First-principles data

α-aluminium oxide, (La_Al + V_O) complex, in its lowest form at each charge by DD-r2SCAN (remark: the supercell may bias an open shell's anisotropy; not checked against measurements) → dΔE_f/dε for (001) in-plane biaxial strain (positive in tension), q = +1, εF = 0 at the VBM -394 meV/%, minimum ∂E_form/∂ε over orientations, uniaxial tension along [100] with lateral relaxation, charge state +1, Fermi level at Ev -169 meV/%, max. dE_f/dε over orientations (uniaxial stress ∥ [100], tensile ε > 0, q = +1, EF = E_VBM) -97 meV/%
monoclinic zirconium oxide [P21/c], (N_O + N_O) complex, in its lowest form at each charge by HSE06 (remark: the spin is unsure; the supercell may bias an open shell's anisotropy; not checked against measurements) → dΔE_f/dε for (001) in-plane biaxial strain (positive in tension), q = +2, εF = 0 at the VBM -23 meV/%, strain sensitivity of the charged-state formation energy at the VBM, q = +2, uniaxial tensile stress along [100], signed per unit tensile strain 12 meV/%
m-hafnium dioxide, (Sn_Hf + W_Hf) complex, in its lowest form at each charge by r2SCAN (remark: the supercell may bias an open shell's anisotropy; not checked against measurements) → dΔE_f/dε for (001) in-plane biaxial strain (positive in tension), q = +1, εF = 0 at the VBM 145 meV/%, strain sensitivity of the charged-state formation energy at the VBM, q = +1, uniaxial tensile stress along [100], signed per unit tensile strain 54 meV/%
cubic yttrium(III) oxide, (Ca_Y + Hf_Y) complex, in its lowest form at each charge by r2SCAN (remark: the supercell may bias an open shell's anisotropy; unreliable, as a carrier is only weakly bound; not checked against measurements) → minimum dE_f/dε over defect orientations for biaxial tensile strain in the (001) plane, q = -1, EF at the VBM 24 meV/%, upper bound over defect orientations of the formation energy change per unit tensile biaxial strain in the (001) plane, charge -1, Fermi level at VBM 35 meV/%, minimum ∂E_form/∂ε over orientations, uniaxial tension along [110] with lateral relaxation, charge state -1, Fermi level at Ev -3 meV/%, max. dE_f/dε over orientations (uniaxial stress ∥ [110], tensile ε > 0, q = -1, EF = E_VBM) 27 meV/%
alpha-quartz SiO2 [P3221], C on O's site next to interstitial Cu, in its lowest form at each charge by DD-r2SCAN (remark: the supercell may bias an open shell's anisotropy; not checked against measurements) → strain derivative of the formation energy in charge state 0 under tensile biaxial strain in the (001) plane -120 meV/%, strain derivative of the defect formation energy for uniaxial stress along [100] (tensile strain positive), charge state 0, minimum over defect orientations -69 meV/%, rate of change of the formation energy with uniaxial-stress tensile strain along [100], q = 0, highest value over orientations -43 meV/%
alpha-quartz germanium oxide [P3121], (Al_Ge + N_O) complex, in its lowest form at each charge by DD-r2SCAN (remark: the supercell may bias an open shell's anisotropy; depends on the cell's size; not checked against measurements) → dΔE_f/dε for (001) in-plane biaxial strain (positive in tension), q = +1, εF = 0 at the VBM -43 meV/%, minimum ∂E_form/∂ε over orientations, uniaxial tension along [100] with lateral relaxation, charge state +1, Fermi level at Ev -50 meV/%, max. dE_f/dε over orientations (uniaxial stress ∥ [100], tensile ε > 0, q = +1, EF = E_VBM) 33 meV/%
rutile SnO2 [P42/mnm], Ir on Sn's site, in its lowest form at each charge by r2SCAN (remark: the supercell may bias an open shell's anisotropy; not checked against measurements) → strain derivative of the formation energy in charge state 0 under tensile biaxial strain in the (001) plane 81 meV/%, formation energy change per unit tensile strain under [100] uniaxial stress, defect charge 0 16 meV/%